Calculated properties

We ran DFT (r2SCAN) on Ga2Ir3Pr (P6/mmm, hexagonal) and found that its bulk modulus B_0 is 188 GPa.